Compound	Symmetry	Theory	Result
AuAlTe2	No. 1	r2SCAN+rVV10	mean energy of the filled tellurium 5p states measured from the valence band edge -2.82 eV
AgGaS2 (silver thiogallate)	No. 31	r2SCAN with spin–orbit coupling	spin-splitting energy ΔE (VB) 0.00 meV; valence-band spin-splitting strength αv 0.12 eV Å; conduction-band spin splitting 0.00 meV; spin-splitting parameter α of the conduction band 0.23 eV Å